At the HSE06 level, a (001)-oriented surface of strontium molybdate(VI) in #14 (film thickness 3.5 Å) shows a calculated direct band gap of 6.010 eV. According to PBEsol+D3, the (110) surface of NaAgC2 in P4/mmm (15.8 Å film) has a calculated direct band gap of 1.988 eV. According to HSEsol, the (11-20) surface of HgGa4As4S in R3m (8.0 Å film) has a calculated direct band gap of 1.931 eV. According to r²SCAN, a (001)-oriented surface of Pb₄CdS₅ in #87 (film thickness 8.8 Å) has a calculated direct band gap of 1.619 eV. At the r²SCAN level, a (010)-oriented surface of Sr₂ZnNBi in #11 (film thickness 8.4 Å) shows a calculated direct band gap of 0.989 eV. At the PBEsol level, a film, in (110) orientation, of MgScGa (film thickness ~9 Å) (remark: doubtful: the gap is so narrow that the bands may be crossed or inverted) shows a calculated direct band gap of 0.119 eV. According to TASK, a (010)-oriented surface of IrAsTe in #29 (film thickness 6.2 Å) has a calculated direct band gap of 1.260 eV. At the PBEsol+D3(BJ) level, Li₂ZnSi in #216 shows a calculated direct band gap of 1.256 eV. According to HISS, In₄PAs₂Sb in #121 has a calculated direct band gap of 0.769 eV and a hole effective mass m_h* harmonically averaged over directions of 0.116 m₀. According to HISS, a freestanding sheet of PbSnS₂ in #14 (3-layer) has a calculated direct band gap of 2.059 eV. At the HSE06 level, a (001)-oriented surface of strontium nitride fluoride in #227 (film thickness 5.3 Å) shows a calculated direct band gap of 1.359 eV. According to HSE06, a (11-20)-oriented surface of In₂Al₂NP₃ in #156 (film thickness 5.8 Å) has a calculated direct band gap of 2.026 eV. At the HSE06 level, the (010) surface of Cd2SeTe in Cm (11.1 Å film) shows a calculated direct band gap of 2.069 eV. According to GW (G₀W₀@r2SCAN), a freestanding sheet of PbZnTe₂ in #156 (2-layer) has a calculated direct band gap of 2.116 eV. At the HSE12s level, NbSe₂IBr in #2 shows a calculated direct band gap of 1.802 eV. At the HISS+SOC level, BaCaAs2 in P-6m2 shows a calculated direct band gap of 1.208 eV and a hole effective mass m_h* harmonically averaged over directions of 0.620 m₀. According to HISS+SOC, Mo₂STe₃ in #12 has a calculated direct band gap of 1.280 eV. According to N12-SX, a freestanding sheet of LaH₂I in #164 (2-layer) has a calculated direct band gap of 3.470 eV and a hole effective mass m_h* harmonically averaged over directions of 0.865 m₀. At the GW (G₀W₀@r2SCAN) level, a (010)-oriented surface of LiSrAs in #62 (film thickness 6.7 Å) shows a calculated direct band gap of 2.213 eV. According to HSE06, a (0001)-oriented surface of gallium monophosphide in #166 (film thickness 6.4 Å) has a calculated direct band gap of 2.839 eV. Measurements on bulk GaP (zincblende, F-43m) find a smallest direct gap of 2.78 eV (300 K, at zone centre). At the HISS level, a (10-11)-oriented surface of SrMg₂As₂ in #164 (film thickness 16.9 Å) shows a calculated direct band gap of 2.514 eV. At the r²SCAN level, a (11-20)-oriented surface of MgPb₂SSe₂ in #156 (film thickness 8.2 Å) shows a calculated direct band gap of 2.046 eV. According to PBEsol, the (100) surface of MgCd4O5 in I-4 (7.8 Å film) has a calculated direct band gap of 0.317 eV. At the HISS+SOC level, a (010)-oriented surface of Rb₂AgNbS₄ in #70 (film thickness 6.8 Å) shows a calculated direct band gap of 3.517 eV.